Simulation summary

- CaYPtSi<sub>3</sub> (Imm2, No. 44): r²SCAN bulk modulus 99 GPa
- Y<sub>6</sub>CoZn<sub>5</sub> (Immm, No. 71): r²SCAN bulk modulus 66 GPa
- ScTiSb (P4/nmm, No. 129): r²SCAN bulk modulus 95 GPa
- CaZnO<sub>2</sub> (Pnma, No. 62): r²SCAN bulk modulus 109 GPa
- Ti5Sn3S (P63/mcm): r²SCAN bulk modulus 121 GPa
- SmPS<sub>4</sub> (I4<sub>1</sub>/acd, No. 142): r²SCAN bulk modulus 42 GPa
- La<sub>2</sub>Ir<sub>4</sub>Ga<sub>3</sub>Al (P-4m2, No. 115): r²SCAN bulk modulus 143 GPa
- Mg2Pt3In2 (R-3m): r²SCAN bulk modulus 120 GPa